Formula	Symmetry	Functional	Formation energy from the elements [eV per atom]
trigonal LiMnGaF6	No. 163	r²SCAN+U	-3.0